DFT-PBE gives wurtzite GaP (P63mc) (remark: doubtful) a mean electronic relative permittivity of 10.34 and a long-wavelength refractive index (mean over directions) of 3.216. In the lab, GaP (F-43m) shows a refractive index of 3.31. In the lab, GaP (cubic, F-43m) shows an electronic permittivity of 9.11.
DFT-r2SCAN predicts that orthorhombic Na3SbSe2S2 (Fmm2) has a mean electronic relative permittivity of 4.707 and a long-wavelength refractive index (mean over directions) of 2.170.
DFT-r2SCAN predicts that trigonal Zn2STe (P3m1) (remark: doubtful) has a mean electronic relative permittivity of 6.674 and a long-wavelength refractive index (mean over directions) of 2.583.
DFT-PBE predicts that cubic Cs2CaHgF6 (Fm-3m) has a mean electronic relative permittivity of 2.545.
DFT-PBE predicts that monoclinic YInAlN3 (Cm) has a mean electronic relative permittivity of 6.212 and a long-wavelength refractive index (mean over directions) of 2.492.
DFT-PBE predicts that rock-salt sodium hydride has a mean electronic relative permittivity of 3.116.
DFT-PBEsol gives trigonal HfSiC2 (P3m1) (remark: doubtful) a mean electronic relative permittivity of 11.70 and a long-wavelength refractive index (mean over directions) of 3.421.
DFT-PBEsol predicts that orthorhombic HfTi3O8 (Amm2) has a mean electronic relative permittivity of 5.996 and a long-wavelength refractive index (mean over directions) of 2.449.